[LAK on r²SCAN geometries] amorphous Ga-Zn oxide (Ga:Zn = 2:1), Ga atom (bonded to 4 O; to 5 O without the defect; 2.38 Å from the defect) at an O vacancy (charge 0; the missing O was bonded to 2 Ga and 1 Zn; nearest metals Ga at 1.7 Å, Zn at 1.7 Å, Ga at 2.4 Å, Ga at 3.2 Å and Ga at 3.5 Å) (remark: such values missed their lab check; a learned potential made the glass): gallium-71 quadrupolar coupling C_Q = -15.4 MHz
[HSE06 on r²SCAN geometries] amorphous In-Ga oxide (In:Ga = 1:5), Ga atom (bonded to 4 O and 1 H; to 4 O without the defect; 1.63 Å from the defect) at an O vacancy holding one H (charge -1; as H on metal; the missing O was bonded to 3 Ga; nearest metals Ga at 1.6 Å, Ga at 1.8 Å, Ga at 2.5 Å, Ga at 3.4 Å and Ga at 3.6 Å) (remark: such values missed their lab check; a learned potential made the glass; metals trap two of the electrons, and in HSE06 such forms are almost never as stable as charge +1): gallium-71 quadrupolar coupling C_Q = 13.0 MHz